Simulation summary

When the gas-phase ion-pair dissociation e⁻ + RuH₂Cl₂ → RuH₂Cl⁺ (rearranged) + Cl⁻ + e⁻ is calculated with CCSD(T)//ωB97X-D3(BJ) (remark: not checked against measurements; a ground state's spin is unsure), the 0 K thermochemical threshold energy is 8.45 eV.

We ran PBEsol on the (112) twin boundary of monoclinic HfO₂ (remark: from thin grains and few k-points, so it can be tenths of an eV off; the two grains' band edges are offset, which narrows the gap; a lower structure may exist) and found that its highest occupied level minus bulk valence band maximum is -0.03 eV and its lowest unoccupied state energy referenced to the bulk conduction-band minimum is 0.18 eV.

We ran r2SCAN with semicore states on an O atom (bonded to 3 In and 1 Zn at 1.96 to 2.36 Å) in a-InGaZnO₄ obtained at a quenching rate of 3 K ps⁻¹ (defect-free quenched configuration #4) (remark: such values missed their lab check; a learned potential made the glass) and found that its ¹⁷O QCC (C_Q) is -2.29 MHz.

We ran RPBE//rev-vdW-DF2 on hydrogen atom transfer from adsorbed 1,3-cyclohexadiene to the Ru(101̄1) surface to leave the adsorbed CH₂CHCHCHCHCH ring (chd: 1,3-cyclohexadiene) (remark: not checked against measurements) and found that its reaction energy for separately adsorbed reactants and products is -0.65 eV.

When B in an interstitial position in normal spinel MgAl₂O₄ is calculated with G₀W₀@r2SCAN + r2SCAN relaxation energies (remark: a lower state may be missing; an unsure finite-size correction; the host's gap may be too narrow; not converged with the cell's size; not checked against measurements), the ε(3+/+) − E_v is 5.12 eV.

We ran scalar-relativistic r2SCAN on an isolated Ni⁰–Se⁰ atom pair (lowest electronic state obtained, classical binary collision, repulsive part of the potential only, energy in the centre-of-mass frame) (remark: not checked against measurements) and found that its MTCS at 100 eV is 3.57 Å², its MTCS at 300 eV is 2.31 Å², its MTCS at 1000 eV is 1.27 Å² and its MTCS at 3000 eV is 0.646 Å².

We ran RPBE//r2SCAN+rVV10 on the reaction SiHCl3(g) → SiHCl2* + Cl* (dissociative adsorption) at two neighbouring atoms of a step's edge (bare Si and bare Si) on otherwise H-covered Si(001)-2×1 with unrebonded SB steps (4.73 nm² cell) (remark: not checked against measurements) and found that its adsorption energy before reaction (negative if bound) is 0.31 eV and its energy of reaction, from isolated reactants to product is -1.29 eV.

When an Al atom (in C3H7AlO; bonded to O, and to 3 O of the surface) of the adsorbed product of the step O-H* + O-AlMe(OiPr)* → (O)2Al(OiPr)* + CH4 (earlier: AlMe2(OiPr) monomer binds at O-H and loses Me as CH4) on amorphous SiO₂ surface with OH at an areal density of 4.1 nm⁻² (0.69 nm⁻² coverage) is calculated with r2SCAN on r2SCAN+rVV10 geometries (remark: one small patch, and a learned potential made the glass; the surface is metastable, as it has a lower form; the product may have lower forms), the ground-state QTAIM charge of Al is 2.48 e, the Bader charge of Al with the core hole (hole charge included) is 2.95 e and the gain in QTAIM electron population of the adsorbate due to the core hole (exaggerates the charge transfer) is 0.37.

We ran LAK on interstitial O in a stack of amorphous SiO2 between Ru(0001) electrodes with 1.1 more O per nm² (3.5 Å inside the electrode from interface 1, 10.5×10¹³ per cm²) (remark: one site in one model) and found that its net atomic charge of O from Bader analysis is -1.02 e.

When H interstitial at the (0001) I2 stacking fault in ZnO in P6₃mc, no. 186 (q = +1) is calculated with r²SCAN, the Bader charge of H at the lowest-energy site in the fault is 0.52 e, the nearest-neighbor distance of H at the most stable fault site is 0.965 Å, the Bader charge of H far from the fault is 0.52 e and the nearest-neighbor distance of H far from the fault is 0.964 Å.

When Mo on Al's site in wurtzite AlN in P63mc (charge +3, atom: N with 1 Mo at 1.87 Å and 3 Al at 2.02 Å, 1.9 Å from the defect) is calculated with r2SCAN ΔSCF (remark: such values missed their lab check), the binding-energy shift of the N 1s photoemission peak from its position in the defect-free material is 2.84 eV, the initial-state contribution to the N 1s core-level shift relative to the perfect crystal is 3.50 eV and the final-state contribution to the N 1s core-level shift relative to the perfect crystal is -0.66 eV.

We ran RPBE on rescaled r2SCAN geometries on an isolated 0.56 nm thick (101̄0) slab of Pd₂Si in P6̄2m, no. 189 (7-atomic-layer slab, both surfaces Pd-terminated, unrelaxed spacing of 0.34 Å to the subsurface Si layer, T = 300 K, transport along [0001]) (remark: not checked against measurements) and found that its ballistic conductance per unit width is 2.82 G₀/nm, its Sharvin conductance per unit area is 0.385 ×10¹⁵ S/m², its specific ballistic conductance (G/A) divided by its bulk value is 0.809 and its electrical conductivity normalized to the bulk value for the same constant relaxation time is 0.465.

We ran rev-vdW-DF2 on the bond-breaking step that turns adsorbed Ti(NH₂)Br₂ into adsorbed Ti(NH)Br₂ plus hydrogen adatom on N/Ti-terminated TiN(100) (remark: this method missed its lab check) and found that its forward barrier E_a,fwd, referenced to the adsorbed reactant is 0.98 eV.

When Al incorporated on the Nb sublattice in Nb₄N₃ in I4/mmm, no. 139 (most favorable crystallographically distinct site) is calculated with r²SCAN, the Bader charge on Al is 2.27 e, the magnetic moment on the Al atom is 0.0 μB, the defect relaxation volume is -3.5 Å^3 and the nearest Al–N separation is 2.05 Å.

When vacancy-mediated W diffusion in RuTi in Pm3̄m, no. 221 (replacing titanium, with a titanium-site vacancy as its partner) is calculated with r²SCAN (remark: not checked against measurements), the vacancy–solute binding energy, positive for attraction is 0.37 eV.

When lone gallium atom on a free-standing one-layer 1T-HfSe₂ membrane with one missing Se atom in the top face (at the site where it settles coming from above, 47 atoms per repeat unit of the sheet) is calculated with r2SCAN+rVV10 (remark: the spin state depends on the k-mesh), the HOMO level, with the atom-side vacuum level as zero is -4.93 eV and the LUMO energy referenced to vacuum at the atom-bearing face is -4.81 eV.

When gaseous WF6(NMe3)⁻ (doublet, in loosely held pieces, anion of: hexafluoro(trimethylamine)tungsten) is calculated with ωB97X-D3(BJ), the closest W-F distance is 1.883 Å and the internuclear separation R(W–N) is 4.971 Å.

When RhCl(PF₃)₂* → RhCl(PF₃)* + PF₃* on Rh(111) precovered with 5.1 H atoms/nm² (1.57 nm² of surface per periodic cell) is calculated with harmonic transition-state theory on optB88-vdW//rev-vdW-DF2 (remark: the same calculation in rev-vdW-DF2 missed its lab check on clean surfaces' barriers; it may split as it lands; may be too fast, as any rise to the separated fragments isn't counted), the log10 of the forward rate constant in s⁻¹ at 200 °C is 9.9, the log10 of the forward rate constant in s⁻¹ at 300 °C is 10.5 and the log10 of the forward rate constant in s⁻¹ at 400 °C is 10.8.

We ran r²SCAN on an O atom (neighbours Ga at 1.87 Å (which has 4 O), Zn at 1.92 Å (3 O), Ga at 2.08 Å (5 O), Zn at 2.36 Å (4 O); 3.15 Å from the defect) at an O vacancy holding one H (charge 0; as H on metal; the missing O was bonded to 2 Ga and 1 Zn; nearest metals Ga at 1.7 Å, Ga at 2.0 Å, Zn at 2.2 Å, Ga at 3.3 Å and Ga at 3.3 Å) in non-crystalline In–Ga–Zn oxide with [In]:[Ga]:[Zn] = 1:4:1 (remark: not checked against measurements; a learned potential made the glass; it may ionize in a larger cell; this form is never the stable one in HSE06) and found that its isotropic ¹⁷O hyperfine constant a_iso is -75.4 MHz, its ¹⁷O HFC tensor principal value of least magnitude is -66.7 MHz, its intermediate-magnitude principal value of the ¹⁷O hyperfine tensor is -67.1 MHz and its ¹⁷O HFC tensor principal value of greatest magnitude is -92.3 MHz.

When the reaction CH3NH2* → CH3* + NH2* on Al-terminated Al3Ti(110) is calculated with harmonic transition-state theory on rev-vdW-DF2 (remark: this method missed its lab check on barriers), the log10 of the forward rate constant in s⁻¹ at 200 °C is -5.0, the log10 of the forward rate constant in s⁻¹ at 300 °C is -1.7, the log10 of the forward rate constant in s⁻¹ at 400 °C is 0.7, the base-10 logarithm of the per-site reverse rate constant in s⁻¹ at 300 °C and unit coverages is -8.1 and the log10 of the reactive sticking probability at 300 °C is -9.6.

When a Ga atom (bonded to 4 O; 3.74 Å from the defect) at interstitial H (charge -1; as H on metal; nearest metals Ga at 1.6 Å, Ga at 2.5 Å, Ga at 2.8 Å, Ga at 3.0 Å and Ga at 3.3 Å) in a-GaZnO (Ga:Zn = 5:1) is calculated with r²SCAN (remark: not checked against measurements; a learned potential made the glass; usually not the lowest form at this charge; without the cell's charged background, about 0.2 eV higher per unit of positive charge; with the core hole its sign may differ), the initial-state ΔBE(Ga 1s) vs. the Ga mean in the defect-free film is -0.07 eV and the change in the atom's initial-state Ga 1s binding energy on introducing the defect is -0.05 eV.

When HfCl4 adsorbed on a full inhibitor layer of 3-hexyne (bound by hexyne → C6H9* + ½ H2; 3.4 per nm²) on pristine W(110) (cell footprint 1.48 nm²) is calculated with transition-state theory on r2SCAN+rVV10 (remark: not checked against measurements; with estimated vibrations), the Arrhenius activation energy of molecular desorption at 250 °C is 0.37 eV, the log₁₀ of the Arrhenius prefactor for desorption of the intact molecule, in s⁻¹, at 250 °C is 16.5, the common logarithm of k_des in s⁻¹ for the molecularly adsorbed species leaving intact at 150 °C is 12.0 and the common logarithm of k_des in s⁻¹ for the molecularly adsorbed species leaving intact at 250 °C is 12.9.

When Fe incorporated on the Ga sublattice adjacent to a vacancy on the N sublattice in GaN (charge 0, spin 2, about Cs symmetry, nucleus: Ga with 3 N at 1.94 Å, 3.08 Å from the atom with the most spin) is calculated with DD-PBE0 on HSE06 geometries (remark: the isotropic part lacks core polarization), the isotropic hyperfine parameter a(⁶⁹Ga) is 12.1 MHz and the dipolar hyperfine coupling T(⁶⁹Ga) (A∥ = A_iso + 2T) is 1.12 MHz.

When a vacancy on the In sublattice in bixbyite In₂O₃ in Ia3̄, no. 206 (In sublattice position coordinated by 6 O atoms, mean separation 2.19 Å, total spin magnetization 0 μB (charge state -1), 1 μB (charge state -2), metastable state of the -1 defect) is calculated with DD-r2SCAN (remark: one charge is never the lowest (negative U); a lower electronic state was found; such values missed their lab check), the vertical transition energy for radiative electron capture, initial charge state -1 is 2.69 eV.

We ran PBEsol ΔSCF on r2SCAN geometries on a vacancy on the Si sublattice adjacent to H in an interstitial position in 4H-SiC (4H polytype, charge -3, on the Si site with 4 C at 1.88 to 1.89 Å, atom: C with 3 Si at 1.77 to 1.78 Å, 2.1 Å from the defect) (remark: such values missed their lab check) and found that its C 1s BE shift referenced to the same crystallographic site in the pristine host is -2.82 eV and its C 1s BE shift referenced to the mean over C sites in the pristine host is -2.84 eV.

When the gas-phase dissociative ionization e⁻ + WO2(OiPr)2 → WO(OiPr)2⁺ + O + 2 e⁻ is calculated with B2GP-PLYP-D3(BJ)//ωB97X-D3(BJ) (remark: not checked against measurements), the 0 K thermochemical threshold energy is 13.95 eV.

When gaseous NMe2⁻ (singlet, anion of: dimethylaminyl radical) is calculated with ωB97X-D3(BJ), the q_Hirshfeld per CH₃ group is -0.24 e and the Hirshfeld charge q(N) is -0.51 e.

When an ordered monolayer of the carboxylic acid C13H26O2 (R-COOH → RCOO* + ½ H2, R = dodecyl) on clean molybdenum (110) surface (4.77 molecules/nm², 1 per cell) is calculated with rev-vdW-DF2 (remark: a carboxylate has bent over, and binds through its carbon too), the number of tail bonds in the gauche conformation is 0 per cell, the mean molecule–substrate bond count is 6 per molecule, the avg. bond length, adsorbate O to substrate Mo is 2.17 Å and the avg. bond length, adsorbate C to substrate Mo is 2.45 Å.

When the gas-phase reaction Si(NEt2)(OMe)3 → SiH(OMe)3 + EtN=CHMe is calculated with r2SCAN-D4//PBE0-D3(BJ) (remark: not checked against measurements), the reaction enthalpy at 298 K is 145.1 kJ/mol.

We ran B3LYP-D4/C-PCM on the second transition state in the aqueous cleavage of the Si-O bond of Si(OH)3-OSi(OH)3 (a cluster model of SiO2) by water (helped by F⁻) (3 further explicit waters, etchant at 1 mol/L, associative path; at this point: Si-O breaks and H transfer) and found that its r(Si–O_leaving) is 1.923 Å and its unsigned wavenumber of the imaginary mode is 186 cm^-1.

When the gas-phase protolysis Mo(CH2CHCH2)Cp(CO)2 + HCl → MoCpCl(CO)2 + CH3CHCH2 is calculated with PW6B95-D3(BJ)//ωB97X-D3(BJ) (remark: the same calculation in ωB97M-V missed its lab check on activation energies), the 298 K enthalpy of the transition structure for elementary step 2 of 2 on the singlet PES relative to infinitely separated reactants is 86.7 kJ/mol.

We ran RPBE//rev-vdW-DF2 on the loss of one O atom from adsorbed CHCHCHCO to the Cu(111) surface, leaving CHCHCHC* and O* and found that its forward barrier E_a,fwd, referenced to the adsorbed reactant is 1.66 eV.